Simulation summary

DFT (r2SCAN) gives Cs2Na2HfS4 (C222) a mean electron effective mass of 0.53 m_e.